First-principles data

Cs2NaIrCl6 (P-3m1) | MS-PBEl | ΔE_f -1.39 eV/atom
MgAl2S4 (R-3m) | PET-OMat-S+D3(BJ) (machine-learned potential) | ΔE_f -1.27 eV/atom
Y2H2Se3S (Pm) | rVV10 | ΔE_f -1.23 eV/atom
Li5NI2 (Immm) | DFT-r2SCAN | ΔE_f -1.03 eV/atom
Nb2MoRu (Fm-3m) | DFT-r2SCAN | ΔE_f -0.29 eV/atom
K2SCl4Br2 (I4/m) | DFT-r2SCAN | ΔE_f -1.11 eV/atom
BePb2SSe2 (P-3m1) | TM | ΔE_f -0.39 eV/atom
Ta2AgAl5 (P4/mmm) | DFT-PBEsol | ΔE_f -0.10 eV/atom
Ti3V3MoW2Co3 (Imm2) | rev-vdW-DF2 (remark: doubtful: it includes the strain energy of another functional's geometry) | ΔE_f -0.16 eV/atom
Ce2Rh (R-3m) | SevenNet-0 (machine-learned potential) (remark: doubtful: it relaxed to a cell whose proportions differ from the given one's by over 8%) | ΔE_f -0.45 eV/atom
Ta4ZrTi3Si4 (C2/m) | DFT-PBEsol (remark: doubtful: it relaxed to a cell whose proportions differ from the given one's by over 8%) | ΔE_f -0.56 eV/atom
Co4As2P2SeS3 (P1) | DFT-PBEsol | ΔE_f -0.60 eV/atom